First-principles data

| Compound | System | Theory | Remark | Stable charge q for EF at the VBM of orthorhombic HfO₂ [e] | Stable charge state with the Fermi level at the CBM of orthorhombic HfO₂ [e] |
|---|---|---|---|---|---|
| an O vacancy near the interface of orthorhombic HfO2(100) on amorphous Al2O3 | 3.9 Å into the amorphous Al2O3 from interface 2, at a site bonded to 3 Al | TASK | one site in one model; shallow levels aren't counted; a nearby site is lower; a lower state of another sort isn't counted; includes a wider rearrangement of the stack; a lower structure may be missing | 2 | 0.00 |